Calculated properties

Task: estimate the r²SCAN result for a Se-on-O substitution in ordered Hf0.5Zr0.5O2 (P21) (ordered alloy, 2a site coordinated by 2 Zr, 1 Hf and 1 O at an average distance of 2.21 Å).
Answer: d_min(Se–O), q = +4 1.81 Å, displacement of Se from the lattice site in charge state +4 1.25 Å, d_min(Se–O), q = +2 1.90 Å, displacement of Se from the lattice site in charge state +2 0.17 Å, d_min(Se–Zr), q = 0 2.42 Å and displacement of Se from the lattice site in charge state 0 0.45 Å